Simulation summary

Crystal	Symmetry	Functional	Result
TiW2Se2S4	P3m1	r2SCAN+rVV10	electrons per atom (filled shells, S 3p) 4.3; band centre from the Fermi level (filled shells, S 3p) -4.20 eV
RhGa3	P42/mnm	r²SCAN	states at the Fermi level 0.16 per eV per atom
MgZrRhIr	F-43m	r²SCAN	reflectance (450 nm) 38 %; reflectance (550 nm) 47 %; reflectance (633 nm) 54 %; reflectance (650 nm) 55 %
LiTlCdTe2	C2/m	r2SCAN+rVV10	field gradient Vzz (Cd) 3.74 ×10²¹ V/m²; field gradient's asymmetry (Cd) 0.57
hollandite-type AgMn4O8	-	r2SCAN+U	electrons per atom (filled shells, Ag 4d) 9.8; band centre from the Fermi level (filled shells, Ag 4d) -3.15 eV; electrons per atom (filled shells, Mn 3d) 4.8; band centre from the Fermi level (filled shells, Mn 3d) -5.29 eV; electrons per atom (filled shells, O 2p) 5.0; band centre from the Fermi level (filled shells, O 2p) -4.68 eV
Sr2TiO4	P21/c	r²SCAN	elastic constant (C11) 138 GPa; elastic constant (C12) 44.6 GPa; elastic constant (C13) 58.7 GPa; elastic constant (C22) 175 GPa; elastic constant (C23) 53.8 GPa; elastic constant (C33) 141 GPa
TmZnSn2	P4/nmm	r²SCAN	field gradient Vzz (Zn) -1.58 ×10²¹ V/m²; field gradient's asymmetry (Zn) 0.00; quadrupole coupling size (Zn) 4.65 MHz; highest NQR line (Zn) 1.40 MHz
BaV(BF4)F6	Pnma	HSE06	theoretical band gap 4.81 eV
MgHfRh2Ga2	P-3m1	r²SCAN	field gradient Vzz (Mg) -0.60 ×10²¹ V/m²; field gradient's asymmetry (Mg) 0.00; quadrupole coupling size (Mg) 2.87 MHz; highest NQR line (Mg) 0.862 MHz; field gradient Vzz (Hf) -7.04 ×10²¹ V/m²; field gradient's asymmetry (Hf) 0.00
Mg2Sc3VS8	R-3m	r²SCAN	field gradient Vzz (Mg) 0.152 ×10²¹ V/m²; field gradient's asymmetry (Mg) 0.82; quadrupole coupling size (Mg) 0.730 MHz; highest NQR line (Mg) 0.199 MHz; field gradient Vzz (Sc) 0.74 ×10²¹ V/m²; field gradient's asymmetry (Sc) 0.24
FeAuO3	C2/m	r2SCAN+U	magnetic moment 0.00 μB per atom
Sr2MnNbO6	C2/c	r2SCAN+U	distance to the next valence band of its spin 0.65 eV